Simulation summary

Task: estimate the rev-vdW-DF2 result for AgCu3Pt6Ti2 (Cm).
Answer: density of states within about 0.4 eV of the Fermi level 0.431 states/eV per atom

Task: estimate the SCAN+rVV10 result for D022 vanadium trialuminide.
Answer: density of states within about 0.4 eV of the Fermi level 0.252 states/eV per atom

Q: What does r²SCAN give for Pd_{Si} in C54-titanium disilicide (1 in 24)?
A: The density of states within about 0.4 eV of the Fermi level is 0.425 states/eV per atom.

Task: estimate the HSE result for MoSn5 (I4/mcm).
Answer: density of states within about 0.4 eV of the Fermi level 0.184 states/eV per atom